Simulation summary

Compound & Case & Functional & Remark & Result \\
\hline
reaction Ru(acac)* → Ru* + acac* on Ru(0001) & acac: acetylacetonate & rev-vdW-DF2 & this method missed its lab check & activation energy from the adsorbed reactant 0.58 eV \\
HN(CH3)2* → CH3NHCH2* + H* on Mo(110) & - & rev-vdW-DF2 & this method missed its lab check & activation energy from the adsorbed reactant 0.61 eV; apparent activation energy relative to the gas-phase reactant -0.70 eV \\